Simulation summary

Formula  Space group  System  Theory  Remark  Result
fluorinated monoclinic HfO2(-111) at a coverage of 18.3 F nm⁻²  -  one impact of a neutral 50 eV Xe atom, θ = 0°, impact point 0.1 Å from the uppermost Hf atom, impact parameter 0.54 Å to an F at +1.8 Å and 0.10 Å to an Hf at 0 Å relative to the top, Ts = 0 K  r²SCAN molecular dynamics  one trajectory, not a mean  greatest depth of the Xe (below the host's highest atom, negative above it) -1.43 Å; closest approach of the projectile to any F atom 1.77 Å; closest approach of the projectile to any Hf atom 1.94 Å; closest approach of the projectile to any O atom 2.39 Å; greatest recoil energy of any of the slab's O atoms 1.49 eV; greatest recoil energy of any of the slab's Hf atoms 18.41 eV
luzonite Ga3AlAs4  P-43m  P on Al's site, an ordered alloy  G0W0@r²SCAN + r²SCAN relaxation energies  not converged with the cell's size; not checked against measurements  transition level above valence band (+2/+1) 0.85 eV; transition level above valence band (+1/0) 1.04 eV